Within PBEsol, BAlN2 (space group C2) is found to have a lattice parameter along the a axis of 8.361 Å, a length of lattice vector b of 4.867 Å, a unit-cell parameter c of 5.938 Å, a density of 3.065 g/cm3, a mean nearest-neighbour distance of 1.557 Å and an interaxial angle β in the conventional cell of 117.7 °.